Computed values

Calculations on substitutional fluorine on the oxygen site next to substitutional aluminum on the silicon site in ZrSiO4 (space group I41/amd, No. 141) (charge -1, spin 1/2, about Cs symmetry, nucleus: O with 1 Si at 1.61 Å and 2 Zr at 2.16 to 2.19 Å, 2.16 Å from the atom with the most spin) with DD-PBE0 on HSE06 geometries (remark: the sign means little, as η is near 1) yield a ¹⁷O NQCC of -2.81 MHz. With optB88-vdW on rev-vdW-DF2 geometries, we obtain for an ordered monolayer of the sulfonic acid C8H18O3S (R-SO3H → RSO3* + ½ H2, R = octyl) on pristine (110) face of RuAl (3.99 × 10¹⁴ molecules/cm², 1 per cell) (remark: not checked against measurements; r2SCAN+rVV10's magnetism here may be an artefact; noisy by about 0.05 eV) a bare-surface work function Φ0 of 4.92 eV. With transition-state theory on r2SCAN+rVV10, we obtain for a lone Mn adatom on 1.5% biaxially compressed W(110) (remark: not checked against measurements) an adatom hop rate per path along the easy diffusion direction at 25 °C of 4.5e+06 s⁻¹, an adatom hop rate per path along the easy diffusion direction at 100 °C of 6.4e+07 s⁻¹, an adatom hop rate per path along the easy diffusion direction at 250 °C of 1.3e+09 s⁻¹ and an adatom hop rate per path along the easy diffusion direction at 400 °C of 7.1e+09 s⁻¹. Calculations on gaseous Zr(N(CH3)2)3(NH2NH) with ωB97X-D3(BJ) yield a molecular dipole moment of 2.59 D. With RPBE//r2SCAN+rVV10, we obtain for the reaction Cl(g) + H* → HCl(g) (abstraction by a radical) at a surface Ge atom on hydrogen-covered germanium (001) 2×1 surface (slab model with a 2.56 nm² lateral cell) (remark: not checked against measurements; an electron probably moves on adsorption; other bonds change too; the surface has already gained unpaired spins) an adsorption energy of the reactant before it reacts (negative values mean binding) of -1.41 eV. Calculations on a substrate-free Hf0.5Zr0.5O2 film with a thickness of 8 cation layers, cut parallel to the (011) plane of the polar Pca21 crystal (P ∥ c, alternating Hf/Zr planes, 1 × (OH⁻ on the P+ face, H⁺ on the P− face) adsorbed per 37 Å²) with LDA on r2SCAN+rVV10 geometries (remark: not checked against measurements; the bare film is only metastable) yield a reaction energy relative to the bare film per pair of charges added to the surfaces, with uptake of H2O (negative if favorable) of -2.949 eV. Calculations on anatase TiO2 with 1 Bi for Ti and 1 interstitial H in 16 formula units (lowest arrangement found, stress-free, space group Pm, the ideal anatase cell's axes a ≤ b) with PBEsol on r2SCAN+rVV10 geometries (remark: not checked against measurements) yield an a-axis Born effective charge averaged over the O atoms of -3.18 e, an average Born dynamical charge of O along b of -3.08 e, a mean O Born charge Z* parallel to the c axis of -2.76 e, an a-axis Born effective charge averaged over the H atoms of 0.68 e, an average Born dynamical charge of H along b of 0.43 e and a mean H Born charge Z* parallel to the c axis of 0.36 e. With r2SCAN on r2SCAN+rVV10 geometries, we obtain for an O atom (in OH; bonded to H, and to Ga of the surface) of reacted H2O (split into OH (on Ga) and H (on N)) on bare, unpassivated (10-10) GaN (adsorption density 1.01 nm⁻²) (remark: other products may be lower) a ground-state Bader charge of O of -1.29 e, a net Bader charge of the core-ionized oxygen atom, core-hole charge included of -0.79 e and an increase in the adsorbate's Bader electron population with the core hole (an overestimate of the charge transfer) of 0.29. With rev-vdW-DF2//r2SCAN+rVV10, we obtain for SiHCl3 adsorbed on hydroxylated β-Ga2O3(010), with 5.8 terminal OH and 5.8 bridging OH per nm² (coverage 0.73 per nm², reacted: split into SiHCl2 (on O) and Cl (on Ga), 1 Si-Cl bond opened) (remark: not checked against measurements; other products may be lower) an energy of reactive adsorption from the gas phase, negative for exothermic adsorption of -1.36 eV. Calculations on Ga on Mg's site next to Sc on Mg's site in MgO (space group Fm-3m) (charge +1, spin 1/2, about C2v symmetry, nucleus: Mg with 6 O at 2.07 to 2.11 Å, 4.24 Å from the atom with the most spin, mean of 2 alike) with PBEsol on HSE06 geometries (remark: this charge is never the stable one) yield a ²⁵Mg nuclear quadrupole coupling constant of -1.34 MHz and a spin-up minus spin-down electron count in the atom's Voronoi cell of 0.010 electrons. Calculations on an O atom (bonded to 1 Ga at 1.82 Å, 1 Zn at 1.87 Å and 1 In at 2.11 Å; 3.9 Å from the defect's centre; 4.3 Å into the amorphous InGaZn4O7 from the interface) at C on O's site with added H (charge -1; 1.6 Å into the amorphous InGaZn4O7 from the interface) in a stack of amorphous Al2O3 on amorphous InGaZn4O7 with HSE (remark: one small model of the interface) yield a ground-state intrinsic atomic orbital (IAO) charge on the oxygen atom of -1.03 e. With DD-RSH-CAM, we obtain for substitutional palladium on the silicon site in Si2CN4 (space group Aea2, No. 41) (remark: less sure for a partly filled d or f shell) a transition level ε(+1/0) measured from the VBM of 1.15 eV, a transition level ε(+1/0) measured down from the CBM of 6.31 eV, a transition level ε(0/-1) measured from the VBM of 2.02 eV, a transition level ε(0/-1) measured down from the CBM of 5.44 eV, a transition level ε(-1/-2) measured from the VBM of 3.43 eV and a transition level ε(-1/-2) measured down from the CBM of 4.03 eV.